ruthenium monoaluminide (Pm$\bar{3}$m, #221), random substitution of ruthenium by zinc, 2.8 per 100 lattice sites, or 6% of the Ru sites, atoms at rest, averaged over directions / LDA + Kubo-Greenwood on PBEsol geometries / residual resistivity ρ$_{0}$ 17.4 μΩ cm / residual electrical resistivity normalized by defect concentration 6.1 μΩ cm per % of sites
second transition state in the aqueous cleavage of the Si-O bond of Si(OH)F2-OH by water (helped by H3PO4), 3 further explicit waters, etchant at 1 mol/L, associative path; at this point: H transfer / ωB97M-V/SMD//B3LYP-D4 / Si–O(leaving group) Wiberg bond index 0.68 / IAO partial charge of the central Si 1.98 e / leaving-oxygen IAO charge -0.88 e
rhenium (P6$_{3}$/mmc, #194), freestanding 1.91-nm-thick (10$\bar{1}$0)-oriented thin film, 16 atomic layers, both faces Re-terminated and cut 0.80 Å above the next layer / PBEsol on rescaled r2SCAN geometries / N(E$_{F}$) 0.804 states/(eV atom)
ordered Hf$_{0.5}$Zr$_{0.5}$O$_{2}$ (Pc, #7), tungsten–carbon complex ($\mathrm{W_{Hf}}$–$\mathrm{C_{O}}$), polar orthorhombic phase, Hf and Zr in alternate (001) planes, charge -1, at a 3-fold site of O, C1 symmetry, atom: the defect's C, with 1 W, 2 Zr and 1 O as neighbours / r2SCAN / on-site IFC along the stiffest principal axis (rest of the lattice fixed) 43.9 eV/Å² / second-largest eigenvalue of the single-atom Hessian (all other atoms frozen) 20.2 eV/Å² / on-site force constant along the softest direction (all other atoms fixed) 5.58 eV/Å²
a Si vacancy near the interface of HfO2/SiO2 on Si(001), 3.0 Å into the Si from interface 1, the upper (001) face of Si against SiO2, at a site bonded to 4 Si / HSE06 (remark: one site in one model) / total spin magnetisation in charge state 0 0.00 μB / shortest Si-Si distance across the vacancy in charge state 0 2.84 angstrom
zinc-blende indium monophosphide (F$\bar{4}$3m, #216), indium on the phosphorus site ($\mathrm{In_{P}}$), charge +3, spin 1/2, about Cs symmetry, nucleus: P with 4 In at 2.49 to 2.57 Å, 4.51 Å from the atom with the most spin, mean of 2 alike / PBEsol on HSE06 geometries (remark: this charge is never the stable one; the isotropic part lacks core polarization; in a test radical the isotropic part was over 25% off the all-electron value) / isotropic hfcc a(³¹P) 32.9 MHz / ³¹P anisotropic hyperfine coupling constant b (A∥ = a + 2b) 17.3 MHz
(101) surface of α-cristobalite SiO$_{2}$ with 4.9 Q³ silanols/nm², band of the C-C stretch of CH3 bonded to C (mixed with the rock of CH3 bonded to C; antisymmetric N-C stretch of CH2 bonded to C and N; the 3rd highest in wavenumber of 3 such; one mode per cell) at the reacting site after the step O-H* + SiMe3(NEt2) → O-SiMe2(NEt2)* + CH4, 1.6 nm² cell / rev-vdW-DF2 (remark: the product may have lower forms) / average interatomic distance in the bonds that stretch 1.527 angstrom
amorphous In-Zn oxide (In:Zn = 1:5), O atom (bonded to 2 In and 2 Zn; 2.65 Å from the defect) at an O vacancy (charge +2; the missing O was bonded to 1 In and 3 Zn; nearest metals Zn at 1.7 Å, Zn at 1.9 Å, Zn at 2.5 Å, In at 2.7 Å and Zn at 3.3 Å) / r2SCAN (remark: such values missed their lab check; a learned potential made the glass; includes a lasting rearrangement of the glass) / ¹⁷O quadrupole coupling constant (C_Q) 1.77 MHz / electric-field-gradient (EFG) asymmetry η 0.39
oxygen vacancy near the SiO$_{2}$/Si(001) interface, 0.1 Å into the Si from interface 1, total charge 0, reaction: Si-Si + HF → Si-F + H-Si / RPBE + transition-state theory with a kT/h prefactor (remark: one path at one site in one model; not checked against measurements) / log10 of the forward rate constant (s⁻¹) from the ZPE-corrected barrier at 125 °C -6.3 / log10 of the forward rate constant (s⁻¹) from the ZPE-corrected barrier at 400 °C 1.8 / log10(k$_{reverse}$ [s⁻¹]) at 125 °C, incl. ZPE -7.2 / log10(k$_{reverse}$ [s⁻¹]) at 400 °C, incl. ZPE 1.2
a-InGaZnO (In:Ga:Zn = 2:1:2), O atom (of a hydroxyl; neighbours In at 2.12 Å (which has 6 O), In at 2.17 Å (5 O); H at 0.970 Å; 0.97 Å from the defect) at interstitial H (charge -1; as a hydroxyl; nearest metals In at 2.6 Å, In at 2.6 Å, Zn at 2.8 Å, In at 2.9 Å and Zn at 3.1 Å) / LAK ΔSCF on r2SCAN geometries (remark: a learned potential made the glass; it may ionize in a larger cell; metals trap two of the electrons, and in HSE06 such forms are almost never as stable as charge +1; without the cell's charged background, about 0.2 eV higher per unit of positive charge) / XPS chemical shift ΔE$_{b}$ of the O 1s level relative to its mean in the defect-free film 1.52 eV
polar orthorhombic Hf$_{0.75}$Zr$_{0.25}$O$_{2}$ (space group 29) with cation-site Ca at 3.12% and compensating O vacancies on 1.56% of the O sublattice, stress-free, one quasi-random Hf23Zr8CaO63 cell, uniform polarization reversal with oxygen crossing the cation planes, through Pbcm / r2SCAN+rVV10 / mean anion–cation relative displacement 0.697 angstrom / effective charge per anion over the polarization reversal path -2.02 e
reaction of Ti(CH$_{3}$)Cl$_{3}$ with H$_{2}$O$_{2}$ to form Ti(OOH)Cl$_{3}$ and CH$_{4}$ in the gas phase / ωB97X-D3(BJ) / molar activation entropy from infinitely separated reactants along the singlet reaction path at 1 bar and 298 K -179.2 J/(mol K) / ΔZPVE from the separated reactants to the singlet TS 0.9 kJ mol⁻¹
AlH(CH$_{3}$)$_{2}$* → AlH(CH$_{3}$)* + CH$_{3}$* step on a mixed Al/Ni-terminated NiAl(110) slab carrying 2.4 co-adsorbed acac per nm², 1.64 nm² cell, acac: acetylacetonate / RPBE//rev-vdW-DF2 (remark: this method puts whole depositions too far uphill; an adsorbed state may be short-lived) / ΔE$_{rxn}$ (species adsorbed separately) -0.14 eV
N diffusion along the Σ5 (310)[001] symmetric tilt grain boundary in bcc W / PBEsol (remark: the same calculation in r2SCAN missed its lab check) / interstitial N E$_{m}$ ∥ [001] 1.15 eV / interstitial N E$_{m}$ ∥ [1$\bar{3}$0] 1.36 eV
gaseous H3PO3, name: phosphonic acid / G0W0@ωB97X-D3(BJ)//ωB97X-D3(BJ) / binding energy of occupied level 7 counted down from the HOMO, degenerate levels counted once 19.2 eV
SiO$_{2}$ film on the GaN(1$\bar{1}$00) substrate, Si atom (bonded to 3 O at 1.59 to 1.85 Å and 1 Ga at 2.51 Å; 1.8 Å from the defect's centre; 0.9 Å into the amorphous SiO2 from the interface) at an N vacancy (charge +1; 0.6 Å into the GaN from the interface) in a stack / r2SCAN ΔSCF on HSE06 geometries (remark: atoms' shifts narrowly missed their lab check; one small model of the interface; atoms move off their sites; the frozen core made Si's shifts 12% too large in test molecules) / ΔE$_{B}$(Si 2p) relative to the same atom in the defect-free system 0.75 eV